Calculated properties

Crystal & Symmetry & Method & Remark & Magnetization M [μ_B/atom] \\
\hline
Au$_{2}$RuTe$_{3}$ & Pca2$_{1}$ & r2SCAN+rVV10 & - & 0.00 \\
ScRu$_{2}$Ge$_{2}$ & I4/mmm & r²SCAN & - & 0.00 \\
KNaNpO$_{3}$ & P-1 & r²SCAN & the magnetic order is undecided & 0.50 \\
SrNbVO$_{6}$ & P2$_{1}$2$_{1}$2$_{1}$ & r2SCAN+rVV10 & - & 0.00 \\
NiPd$_{5}$In$_{2}$ & P4/nmm & r²SCAN & - & 0.00 \\
Fe$_{9}$F$_{31}$ & P1 & HSE06 & - & 0.12 \\
HfAs$_{2}$ & Pnma & r2SCAN+rVV10 & - & 0.00 \\
TiSnO2 & P21/m & r2SCAN+U+rVV10 & - & 0.00 \\
cubic Mg$_{2}$Ge & - & r²SCAN & - & 0.00 \\
Re$_{2}$Ru$_{3}$Os$_{3}$Ir$_{4}$ & Amm2 & r²SCAN & - & 0.00 \\
FeCoRu$_{2}$As$_{8}$ & P2/m & r²SCAN & - & 0.00 \\
Fe$_{9}$Co$_{3}$Pt$_{4}$ & Pm-3m & r²SCAN & - & 2.23 \\
Ca$_{2}$CoFe$_{2}$N$_{3}$ & C2/c & r²SCAN & - & 0.00 \\
Ba$_{3}$LaCuAs$_{4}$ & Pc & r²SCAN & - & 0.00 \\
Cs$_{3}$Au$_{3}$Bi$_{2}$ & R-3m & r²SCAN & - & 0.00 \\
NbNi$_{3}$P$_{3}$ & Pbam & r2SCAN+rVV10 & - & 0.00 \\
HfAlC & P6$_{3}$mc & r²SCAN & - & 0.00 \\
BaSrInF7 & Pnma & r²SCAN & - & 0.00 \\
ordered Sc$_{0.75}$Ga$_{0.25}$N & P-43m & r²SCAN & - & 0.00 \\
Ba2ZnUO6 & Fm-3m & r²SCAN & - & 0.00 \\
Sr2Sn & Pnma & r²SCAN & - & 0.00 \\
BiMnO(BO$_{3}$) & Pnma & r2SCAN+U & - & 0.00 \\
Th$_{4}$Pt$_{4}$CdBi & P4/m & r²SCAN & - & 0.00 \\
SrSnSe2 & P4/mmm & r2SCAN+rVV10 & - & 0.00 \\